Simulation summary

Task: estimate the HSE06 result for Zn2SeTe (space group R3m, no. 160) (R3m order with 50% unlike pairs).
Answer: E_rel (reference: R3m ordering, 25% unlike pairs) 1.722 meV atom⁻¹